Computed values

[r2SCAN meta-GGA] ZnRu₄Nb₃ (P4/mmm), 99Ru Mössbauer effect: isomer shift (IS) at the Ru site relative to Ru metal = -0.12 mm/s, quadrupole coupling eQV_zz at the Ru site = 0.13 mm/s, Vzz(Ru) = 1.72 ×10²¹ V/m², electric field gradient asymmetry η at the ruthenium nucleus = 0.76
[r2SCAN meta-GGA] Ru₂AcSi₂ (I4/mmm), 99Ru Mössbauer effect: isomer shift (IS) at the Ru site relative to Ru metal = -0.32 mm/s, quadrupole coupling eQV_zz at the Ru site = 0.43 mm/s, Vzz(Ru) = 5.49 ×10²¹ V/m², electric field gradient asymmetry η at the ruthenium nucleus = 0.00
[r²SCAN+rVV10] RuZnTlCl₆ (P312), 99Ru Mössbauer effect: isomer shift (IS) at the Ru site relative to Ru metal = -0.64 mm/s, quadrupole coupling eQV_zz at the Ru site = -1.38 mm/s, Vzz(Ru) = -17.8 ×10²¹ V/m², electric field gradient asymmetry η at the ruthenium nucleus = 0.49
[r2SCAN meta-GGA] AlRu₃Sc₃Ge₂ (P6̄2m), 99Ru Mössbauer effect: isomer shift (IS) at the Ru site relative to Ru metal = -0.33 mm/s, quadrupole coupling eQV_zz at the Ru site = 0.47 mm/s, Vzz(Ru) = 6.01 ×10²¹ V/m², electric field gradient asymmetry η at the ruthenium nucleus = 0.06
[r2SCAN meta-GGA] OsRuGd₂P₂O₂ (P4̄m2), 99Ru Mössbauer effect: isomer shift (IS) at the Ru site relative to Ru metal = -0.40 mm/s, quadrupole coupling eQV_zz at the Ru site = 0.46 mm/s, Vzz(Ru) = 5.88 ×10²¹ V/m², electric field gradient asymmetry η at the ruthenium nucleus = 0.00
[r2SCAN meta-GGA] Ru₂MnMg (P4/mmm), 99Ru Mössbauer effect: isomer shift (IS) at the Ru site relative to Ru metal = -0.18 mm/s, quadrupole coupling eQV_zz at the Ru site = 0.02 mm/s
[r²SCAN+rVV10] C26H28Cl2N4O2RuS2 (C2), 99Ru Mössbauer spectrum: isomer shift (IS) at the Ru site relative to Ru metal = -0.37 mm/s, quadrupole coupling eQV_zz at the Ru site = -0.47 mm/s, Vzz(Ru) = -6.12 ×10²¹ V/m², electric field gradient asymmetry η at the ruthenium nucleus = 0.19
[r2SCAN meta-GGA] Tb2RuGe2 (C2/m), 99Ru Mössbauer spectrum: isomer shift (IS) at the Ru site relative to Ru metal = -0.40 mm/s, quadrupole coupling eQV_zz at the Ru site = 0.39 mm/s, Vzz(Ru) = 5.01 ×10²¹ V/m², electric field gradient asymmetry η at the ruthenium nucleus = 0.88
[r2SCAN meta-GGA] RuMg₂Ge₂ (C2/m), 99Ru Mössbauer effect: isomer shift (IS) at the Ru site relative to Ru metal = -0.41 mm/s, quadrupole coupling eQV_zz at the Ru site = -0.43 mm/s, Vzz(Ru) = -5.52 ×10²¹ V/m², electric field gradient asymmetry η at the ruthenium nucleus = 0.57
[r2SCAN meta-GGA] V₃RuS₆ (P1̄), 99Ru Mössbauer effect: isomer shift (IS) at the Ru site relative to Ru metal = -0.55 mm/s, quadrupole coupling eQV_zz at the Ru site = 0.40 mm/s, Vzz(Ru) = 5.10 ×10²¹ V/m², electric field gradient asymmetry η at the ruthenium nucleus = 0.20
[r2SCAN meta-GGA] NbRuAs (Pnma), 99Ru Mössbauer spectrum: isomer shift (IS) at the Ru site relative to Ru metal = -0.50 mm/s, quadrupole coupling eQV_zz at the Ru site = -0.09 mm/s, Vzz(Ru) = -1.16 ×10²¹ V/m², electric field gradient asymmetry η at the ruthenium nucleus = 0.39
[r2SCAN meta-GGA] RuYP (P6̄2m), 99Ru Mössbauer effect: isomer shift (IS) at the Ru site relative to Ru metal = -0.53 mm/s, quadrupole coupling eQV_zz at the Ru site = 0.04 mm/s, Vzz(Ru) = 0.56 ×10²¹ V/m², electric field gradient asymmetry η at the ruthenium nucleus = 0.56